DFT results

r2SCAN+SOC gives Ba2Au3Sn4As (P-4m2) a formation energy of -0.62 eV/atom.
rVV10 predicts that SrGe$_3$Te$_4$ (Pm) has a formation energy of -0.48 eV/atom.
SevenNet-l3i5 (machine-learned potential) predicts that Fe3CoPt4 (P4/mmm) has a formation energy of -0.14 eV/atom.
GGA-PBEsol gives Ag$_2$CuGeSe$_2$Te$_2$ (P1) a formation energy of -0.04 eV/atom.
SG4 predicts that SnWSe4 (P2/m) (remark: doubtful: it includes the strain energy of another functional's geometry) has a formation energy of -0.29 eV/atom.
MS1 gives V2Co4PtGeSi4 (I4mm) (remark: doubtful: it includes the strain energy of another functional's geometry) a formation energy of -0.40 eV/atom.
MACE-MPA-0 (machine-learned potential) gives Y$_2$MnNi$_4$Sb$_3$ (P$\bar{4}$m2) a formation energy of -0.55 eV/atom.
MACE-MPA-0 (machine-learned potential) predicts that Mg$_2$HfGa (P4/mmm) has a formation energy of -0.16 eV/atom.
HSE gives Ca3STe2 (P-3m1) a formation energy of -1.96 eV/atom.
rev-vdW-DF2 predicts that TiSnPtS$_6$ (Cm) has a formation energy of -0.79 eV/atom.
GGA-PBEsol gives B$_2$Al$_5$As$_4$Sb$_3$ (R3m) a formation energy of 0.03 eV/atom.
MACE-MPA-0 (machine-learned potential) predicts that Re3FeCo4 (I4/mmm) has a formation energy of 0.05 eV/atom.
AM05 predicts that SbTe (Fm$\bar{3}$m) has a formation energy of 0.00 eV/atom.
r²SCAN gives CdHgZn2S4 (Ama2) a formation energy of -0.71 eV/atom.
PET-MAD-S 1.6+D3(BJ) (machine-learned potential) gives C$_4$H$_5$BrClN$_3$ (P$\bar{1}$) a formation energy of -0.21 eV/atom.
r²SCAN predicts that VCrO$_2$ (R$\bar{3}$m) (remark: not the ground state; doubtful: it relaxed to a cell whose proportions differ from the given one's by over 8%) has a formation energy of -1.94 eV/atom.